Simulation summary

Compound; Space group; Case; Method; Remark; Result
Mo2VTa3; P4/mmm; -; HSE06; -; calculated electronic band gap 0.00 eV
WMo5Al2; P-4m2; -; r²SCAN; -; mean atomic volume 15.2 Å³ per atom
Cd2MgSeSTe; Cm; ε_biax = +3% in the (001) plane, all other strains zero; HSE06; -; "calculated min. direct gap 1.802 eV; energy difference ΔE with respect to the unstrained lattice 16.30 meV per atom; average in-plane normal stress (+ tensile, − compressive) 2.831 GPa"
MgSrOTe; P63mc; -; HSE06; without LO-TO splitting; highest-frequency Γ mode without LO–TO splitting 653 cm⁻¹